Computed values

According to r²SCAN+rVV10, MnAc2O5 (Pnma) has a D_calc of 9.16 g cm⁻³, a formation energy ΔEcp relative to the most competing phases of 7 meV atom⁻¹ and an energy of cohesion of 6.38 eV/atom.
According to r²SCAN+rVV10, Mg3Se2S (Cc) has a shear modulus G of 18 GPa and an elastic modulus (E) of 49 GPa.
At the r²SCAN level, CsTe2S4 (P1) (remark: with spin-orbit coupling) shows a formation energy ΔEcp relative to the most competing phases of 45 meV atom⁻¹.
According to r²SCAN+rVV10, MoTeSe (P-3m1) has a D_calc of 7.25 g cm⁻³, a formation energy ΔEcp relative to the most competing phases of 29 meV atom⁻¹ and an energy of cohesion of 4.24 eV/atom.
According to r²SCAN, beta-MoB (Cmcm) has a D_calc of 8.61 g cm⁻³, a formation energy ΔEcp relative to the most competing phases of 12 meV atom⁻¹, an energy of cohesion of 6.42 eV/atom and a D(EF) of 0.43 per eV per atom. When it is measured, the density is 8.5 g/cm³ (β, orthorhombic).
According to r²SCAN, FeTiGe (P-62m) has a volume per atom of 14.1 A^3/atom.
At the AFQMC on cohesion (against r²SCAN) level, GePN3 (Cc) shows a cohesive energy correction ΔE_coh from AFQMC of 0.07 eV/atom.
According to r²SCAN, La2Pd2Sn (C2/c) has a volume per atom of 24.4 A^3/atom.
At the r²SCAN+DMFT at 600 K, paramagnetic level, Ni5O8 (R-3m) shows a largest DMFT instantaneous on-site magnetic moment (z component) of 1.89 μB and a maximum persistent local magnetic moment along one axis in the paramagnetic state (DMFT) of 1.84 μB.
According to MS2, Pd7Ca (Fm-3m) (remark: the magnetic order is undecided) has a largest site-resolved magnetic moment of 0.20 μB, a μ_0M_s of 0.12 T, a magnitude of the spin polarization at the Fermi level of 41 % and a min(E_non-FM) − EFM of 1 meV per magnetic atom.
At the PBEsol+DMFT at 600 K with a fixed double counting level, GaFe7 (I4/mmm) shows a relative DMFT spectral weight of the magnetic ions at the poorer gap edge (taken as 0 for no gap or a gap set by a wide band) of 0.00 % and a mean persistent Fe moment (DMFT) of 1.74 μB.
At the G₀W₀@r²SCAN, before the exciton level, ZrSi2O6 (C2/c) shows a theoretical QP gap Eg (G₀W₀, no e–h interaction) of 8.37 eV.
At the r²SCAN+U level, CdFeS2O8 (C2/m) shows a largest site-resolved magnetic moment of 3.46 μB, a μ_0M_s of 0.00 T and a min(E_non-FM) − EFM of -1 meV per magnetic atom.
According to r²SCAN, PdHfAs (10-12) (P-62m) has an electron work function of 4.42 eV.
According to r²SCAN, Sc3RhO6 (R-3) has a critical strain at the ideal tensile strength of 16 % and a c-axis ideal tensile strength σ_ideal of 24.2 GPa.
According to r²SCAN, BiNaO2 (C2/c) has a reaction energy for O2 evolution of 4.54 eV per molecule and a first-step weight loss due to O2 release of 6.1 %.